DFT results

r2SCAN meta-GGA run on RbAuH₂ in I4/mcm, tetragonal finished: electron effective mass mn* (density of states) = 0.40 m_0, effective density of states for electrons at room temperature = 6.3e+18 cm^-3, energy offset of the second conduction band from the first = 2.57 eV, hole effective mass = 0.72 m_0, valence-band density-of-states effective mass = 2.2 m_0, VB effective density of states at room temperature = 8.4e+19 cm^-3
r2SCAN meta-GGA run on Pd2Au3Al2 in C2/m finished: V/N = 15.8 Å³ per atom